Simulation summary

[rSCAN] LaYCu2O4 in P2/m (remark: doubtful: it includes the strain energy of another functional's geometry): enthalpy of mixing ΔH_mix from the R3̄m end members LaCuO₂ and YCuO₂ = 16.32 meV per atom